Calculated properties

transition-state theory on r2SCAN-D4//PBE0-D3(BJ) run on gas-phase reaction Rh(C5Me5)(CO)2 + H2 → RhH(CO)2 + C5Me5H (remark: not checked against measurements; the saddle lies below the separated products; oxidative addition wasn't searched) finished: log10 of the effective first-order rate constant in s⁻¹ for 100 Pa of coreactant at 200 °C = -11.9, log10 of the effective first-order rate constant in s⁻¹ for 100 Pa of coreactant at 300 °C = -9.2, log10 of the effective first-order rate constant in s⁻¹ for 100 Pa of coreactant at 400 °C = -7.3
RPBE-D3//r2SCAN+rVV10 run on hexafluoroacetylacetone (enol) adsorbed on Si0.5Ge0.5(100)-(2×1), with one H on each dimer atom, adsorbed without dissociation, 0.82/nm² (remark: not checked against measurements; one random arrangement of the alloy; at best metastable, as a reacted form is lower in r2SCAN+rVV10) finished: electronic adsorption energy ΔE_ads, exothermic negative = -0.28 eV